DFT results

formula  space group  case  functional  typical d$_{NN}$(Mg–Mg) [Å]  typical interatomic distance from magnesium to the closest molybdenum atom [Å]  typical d$_{NN}$(Mo–Mo) [Å]
Mo  Im-3m  randomly placed Mg atoms on Mo sites, 3.0 per 100 lattice sites  DFT (PBEsol)  5.32  2.74  2.68